MACE-MPA-0 (machine-learned potential) gives Co5Au (space group Cmmm) a K0 of 180 GPa.

r2SCAN gives MgBeMn4Se6 (space group P3m1) a ρ of 4.105 g/cc, an average nearest-neighbor distance of 2.478 Å, a lattice parameter a of 4.085 Å, a c lattice constant of 20.34 Å and a ⟨d⟩ from the Mn site to its 4 NNs of 2.542 Å.

SevenNet-0 (machine-learned potential) gives BaMoW2Se3 (space group P21/m) a formation energy of -0.80 eV/atom.

r²SCAN+rVV10 predicts that B2Ga5N5P2 (space group No. 160) has a ρ of 5.269 g/cc, an average nearest-neighbor distance of 1.963 Å, a lattice parameter a of 3.013 Å and a c lattice constant of 60.40 Å.

HSE06 predicts that Co2Ta (space group No. 227) (+1.5% biaxial (001) strain at constant perpendicular cell length) has a net magnetic moment μ of 1.45 μ_B/atom.

r2SCAN gives BaGa2O6Sn (space group No. 123) a ρ of 7.025 g/cc, an average nearest-neighbor distance of 2.068 Å, a lattice parameter a of 3.902 Å, a c lattice constant of 7.630 Å and a ⟨d⟩ from the Ga site to its 6 NNs of 1.946 Å.

HSE06 predicts that In2Nb3Ta3 (space group No. 107) has a theoretical electronic band gap of 0.00 eV.

PBEsol predicts that trüstedtite (Ni3Se4) has an isotropic Poisson ratio (VRH) of 0.360, a polycrystalline P-wave velocity of 4.808 km/s, a vt (polycrystal) of 2.249 km/s and a Debye temperature from elastic wave velocities of 293.3 K.

sX-LDA predicts that Hg2Mg3S4Se (space group I-4m2) has a theoretical electronic band gap of 1.94 eV.

HSE06 predicts that BPdPt (space group No. 8) has a theoretical electronic band gap of 0.00 eV.

LAK predicts that Cl6Fr2Te (space group No. 225) has an average electron effective mass of 0.64 m₀.

r2SCAN predicts that ClPrS (space group No. 129) has a formation energy of -2.56 eV/atom.

MS2 predicts that 1T-Se2Ti (space group No. 164) (under uniaxial strain of -0.75% in the [1-100] direction) has a reflectance at 589 nm of 37.58 %, a n at 589 nm of 2.051, a k at 589 nm of 1.958, a n at 193 nm of 1.097 and a k at 193 nm of 1.591. Experiment gives unstrained Se2Ti (P-3m1) a refractive index of 5.92.

PBEsol gives Ag2Sb2MnSe6 (space group C2) (C2 order with 67% unlike pairs) an atomic volume of 22.8 Å^3/atom.

PBEsol predicts that IrCo4 (space group C2/m) (-0.8% uniaxial strain along [100]) has an atomic volume of 11.1 Å^3/atom.

HSE06 gives CaHf3O9Pb2 (space group No. 65) (at 3 gigapascals) a theoretical lowest direct bandgap of 4.299 eV.